Task: estimate the r2SCAN result for the (20-1) surface of MnNb2Se4 (C2/m) (ending in Se over Se and Nb).
Answer: tensile surface stress averaged over directions 1.1 N/m

Q: What does r²SCAN with HSE06 band edges give for the Se_As defect in loellingite iron diarsenide (in the growth that favours it most)?
A: The formation energy with Fermi level at valence band top (charge +1) is -0.38 eV and the formation energy with Fermi level at valence band top (charge 0) is 0.25 eV.

Task: estimate the PBE0 result for C on O's site next to N on O's site in monoclinic ZrO2 (P21/c) (remark: C_O(+6) may not be converged; a level of C_O–N_O may be missing).
Answer: binding energy (positive if they attract) (C_O(+6) + N_O(-1) → C_O–N_O(+5)) 3.07 eV

Task: estimate the r²SCAN with HSE06 band edges result for the O_i defect in yttrium gallium garnet (Y3Ga5O12) (in the growth that favours it most) (remark: further charges may be stable).
Answer: formation energy with Fermi level in mid gap 3.14 eV

Q: What does r2SCAN give for Zn_i diffusion in ordered zinc blende SiGe (charge state 0)?
A: The migration barrier (in all three dimensions) is 1.04 eV.

Task: estimate the DD-RSH-CAM result for the Te_Zn defect in cadmium zinc telluride Cd3ZnTe4 (No. 215).
Answer: zero phonon line (electron capture at charge +1) 1.53 eV, relaxation energy (electron capture at charge +1) 0.49 eV, mean phonon energy (electron capture at charge +1) 15 meV, classical barrier to nonradiative capture (electron capture at charge +1) 0.56 eV, emission peak if radiative (electron capture at charge +1) 1.05 eV and emission width at 300 K (electron capture at charge +1) 0.38 eV

Task: estimate the HSE06 result for Al on Sc's site next to N on O's site in cubic Sc2O3 (Ia-3).
Answer: binding energy (positive if they attract) (Al_Sc(0) + N_O(+4) → Al_Sc–N_O(+4)) 0.87 eV, binding energy (positive if they attract) (Al_Sc(0) + N_O(+2) → Al_Sc–N_O(+2)) 0.65 eV, binding energy (positive if they attract) (Al_Sc(0) + N_O(0) → Al_Sc–N_O(0)) 0.14 eV and binding energy (positive if they attract) (Al_Sc(0) + N_O(-1) → Al_Sc–N_O(-1)) -0.11 eV

Q: What does r²SCAN+rVV10 give for the nickel rhodium selenide NiRh3Se8 (No. 12)?
A: The exfoliation energy is 44.3 meV/Å², the exfoliation energy is 168 meV/atom, the exfoliation energy from a better stacking is 44.7 meV/Å², the layer states at Fermi level is 0.73 per eV per atom and the layer work function is 5.69 eV.

Q: What does HSE06 give for the V_S defect in Cu2Ga2SeS3 (No. 5) (site 4c at 0.25 0.24 0.25) (remark: further charges may be stable)?
A: The transition level above valence band (0/-1) is 1.59 eV, the transition level below conduction band (0/-1) is 0.35 eV, the transition level above valence band (-1/-2) is 1.72 eV and the transition level below conduction band (-1/-2) is 0.22 eV.

Q: What does r²SCAN+rVV10 give for an InAsS(10-1) slab (No. 11) (outermost layer S, subsurface As)?
A: The surface energy is 0.46 J/m2.

Q: What does r²SCAN with HSE06 band edges give for the V_Lu defect in lutetium niobate (No. 13) (remark: further charges may be stable)?
A: The emission width at 300 K (electron capture at charge 0) is 0.76 eV.

Q: What does r2SCAN give for the barium yttrium silver sulfide Ba2YAg5S6 (No. 12)?
A: The volume is 23.3 Å³/atom.

Q: What does r²SCAN with HSE06 band edges give for the Ce_Sr defect in orthorhombic perovskite strontium hafnate (No. 62) (in the growth that favours it most) (remark: further charges may be stable)?
A: The formation energy with Fermi level in mid gap is -1.58 eV.

Q: What does r2SCAN give for one barium and one bismuth atom with their lattice sites swapped in monoclinic barium bismuthate (No. 12) (charge: 0)?
A: The energy to exchange two nearby atoms is 1.86 eV.

Task: estimate the r²SCAN+U result for the (10-11) surface of LaFe3(BO3)4 (R32) (ending in O over O and Fe and, on the other side, ending in O over O and B).
Answer: mean surface energy 0.81 J/m², filled surface states above valence top 0.60 eV, empty surface states below conduction bottom 0.22 eV and mean tensile surface stress averaged over directions 2.0 N/m

Task: estimate the r²SCAN+rVV10 with HSE06 band edges result for the Mg_Al defect in barium calcium aluminum arsenide Ba2CaAl2As4 (No. 12) (in the growth that favours it most).
Answer: formation energy with Fermi level at valence band top (charge 0) 0.36 eV and formation energy with Fermi level at valence band top (charge -1) 0.50 eV

Q: What does HSE06 give for a Mo3Se4S2(0001) slab (No. 156) (outermost layer Se, subsurface Mo, Se and S, from the bulk band edges)?
A: The ionization potential is 5.58 eV.

Q: What does r2SCAN give for the (001) facet of scandium iron carbide Sc3FeC4 (No. 71) (outermost layer Sc, subsurface 2 C)?
A: The moment within spheres of topmost atoms (Fe) is 2.08 μB.

Task: estimate the r2SCAN result for the (001) surface of CaCuO2 (P4/mmm) (ending in half a plane of Ca over CuO2, from the bulk band edges) (remark: The ionisation energy lies outside the usual range, so it may be wrong).
Answer: ionization potential 1.27 eV

Task: estimate the HSE06 result for Zn_i diffusion in bixbyite yttrium oxide (charge state 0) (remark: In r2SCAN a form with the displaced host atom further from the guest, or the host further rearranged, lies up to 0.4 eV below the lowest compact form).
Answer: migration barrier (in all three dimensions) 0.30 eV

Task: estimate the r2SCAN result for a D023 zirconium trialuminide(101) slab (No. 139) (outermost layer a half-occupied layer of Al, subsurface Al, Al, Al and Zr).
Answer: work function 4.01 eV
Experiment gives ZrAl3 (phase not stated) a work function of 3.31 eV (1400 K, approximate).

Q: What does r²SCAN with HSE06 band edges give for the V_O defect in Na3SbO3 (No. 217) (in the growth that favours it most) (remark: further charges may be stable)?
A: The formation energy with Fermi level in mid gap is 1.28 eV.

Q: What does r²SCAN+U give for the (0001) surface of NiSnTeO6 (P-31c) (ending in half a plane of Sn over 3 O, from the bulk band edges)?
A: The electron affinity is 5.84 eV.

Q: What does r²SCAN+rVV10 give for PbSnIBr3 (No. 63)?
A: The exfoliation energy is 8.5 meV/Å², the exfoliation energy is 38 meV/atom and the exfoliation energy from a better stacking is 11.1 meV/Å².